PBEsol on r²SCAN geometries predicts that the recoil ejection of In from the surface of bare InP(110) surface (kick along the outward normal to the In atom, which has 3 In-P bonds to the surface and lies 0.64 Å below the highest atom, 1.47 nm² cell at 0 K) (remark: not checked against measurements) has an energy required to fully detach neutral In without re-optimisation of any atomic positions of 6.35 eV.